PBEsol on HSE06 geometries gives the Mg_Zn-Ag_Zn associate in zinc oxide (charge +1, spin 1, about C1 symmetry, nucleus: Mg with 4 O at 1.93 to 1.96 Å, part of the defect, 3.35 Å from the atom with the most spin) (remark: the isotropic part lacks core polarization) an isotropic HFCC of magnesium-25 of 0.33 MHz and an anisotropic ²⁵Mg hyperfine coupling constant b (A∥ = a + 2b) of -0.07 MHz.
rev-vdW-DF2 with HSE06 band edges predicts that Sn on Al's site in Ga3AlP4 (P-43m) (an ordered alloy, with the pure elements as reservoirs) (remark: not checked against measurements) has a ΔHf (EF = E_VBM + Eg/2) of 1.71 eV and a preferred defect charge q with the electron chemical potential at mid-gap of 1 e.
rev-vdW-DF2 predicts that the formation of MoP(PF3)2* and PF3* from MoP(PF3)3* on the Mo/N-terminated (001) facet of β-phase Mo2N (remark: this method puts whole depositions too far uphill) has an energy change of the surface reaction, each species adsorbed on its own of 0.25 eV.
rev-vdW-DF2 gives Mo in place of one Si atom 4.5 Å below the Mo/Si-terminated tetragonal MoSi2(110) surface (remark: this method missed its lab check on pure metals) a reaction energy ΔE for host + Mo(s) → Mo-substituted host + Si(s) of 3.00 eV.
r²SCAN predicts that tetragonal titanium trialuminide (I4/mmm, No. 139) (D0₂₂, (001)[110] shear, other stress components relaxed) (remark: this method missed its lab check; in r2SCAN an instability sets in before the peak) has an ideal shear strength (first maximum of the true stress) of 16.9 GPa and a theoretical shear strength normalised by the shear modulus of 0.161.
HSE predicts that N_O in m-zirconia (O site, CN = 3 (Zr), d_avg = 2.09 Å, M = 1 μB (q = +2), 0 μB (q = +1), metastable at q = +2) (remark: one charge is never the lowest (negative U); such energies were too low in their lab check) has a photon energy of vertical emission on electron capture at charge +2, if radiative of 2.29 eV and a vertical photoionization energy for electron emission from charge state +1 of 4.90 eV.
r2SCAN on HSE06 geometries predicts that the S_C-B_C associate in 4H-silicon carbide (4H polytype, charge 0, spin 1/2, on the hexagonal site of C and the quasi-cubic site of C, about C1 symmetry, nucleus: C with 4 Si at 1.88 to 1.89 Å, 3.56 Å from the atom with the most spin) (remark: probably depends on the cell's size; in a test radical the isotropic part was over 25% off the all-electron value) has an A_iso(¹³C) of 26.7 MHz and an anisotropic ¹³C HFC A_aniso (A∥ = A_iso + 2A_aniso) of 0.15 MHz.
B3LYP-D4/C-PCM gives the intermediate in the aqueous cleavage of the Ge-O bond of Ge(GeH3)(OH)2-OGeH3 (a cluster model of germanium's native oxide) by water (3 further explicit waters, in pure water, associative path; at this point: adduct) a Ge-O bond distance (bond to the leaving group) of 2.363 angstrom.
HSE06 on r2SCAN+rVV10 geometries predicts that AcBbA BcCaB-stacked bilayer In2S3 (α-In2Se3 structure) with the tetrahedral sides facing each other (-2% in-plane biaxial strain, sites labeled bottom to top, uppercase for anions and lowercase for cations) (remark: not checked against measurements; a layer's own planes slip at some shifts, so it may keep its form only by symmetry) has a VBM with respect to the top-side vacuum level (at 0.12 of the way from Γ to M) of -7.622 eV, a fraction of the VBM probability density in layer 1 from the bottom of 100 %, a fraction of the VBM probability density in layer 2 from the bottom of 0.00 %, a Γ-valley conduction band edge Ec relative to the vacuum level on the upper side of -5.734 eV, a CBM weight on layer 1 from the bottom of 48 % and a CBM weight on layer 2 from the bottom of 52 %.
HSE06 on r2SCAN geometries predicts that an ordered alloy with Si substituting for 1 of 16 Ge atoms in germanium (Fd-3m, No. 227) (electrically neutral F-43m cell of Ge15Si, shear loading along [11-2] on (111), fully relaxed apart from the imposed shear) (remark: not checked against measurements; a rough estimate, from a coarse k-mesh; earlier instabilities weren't tested) has an ideal shear strength τ_max (estimated at the strain where the r2SCAN stress peaks) of 7.36 GPa.
rev-vdW-DF2 predicts that a single zirconium solute atom on a substitutional site 4.0 Å below the (110) surface of rhodium (remark: this method missed its lab check on pure metals) has a reaction energy ΔE for host + Zr(s) → Zr-substituted host + Rh(s) of -2.35 eV and a segregation energy ΔE_seg referenced to a like site 5.2 Å beneath the surface (negative values favour this site) of -0.15 eV.
ωB97M-V//ωB97X-D3(BJ) predicts that the formation of CuH(GeH3)Cl from CuCl and GeH4 by gas-phase oxidative addition (remark: this method missed its lab check on activation energies) has an enthalpy barrier at 298 K with respect to the free reactants on the triplet potential energy surface of 260.1 kJ mol⁻¹.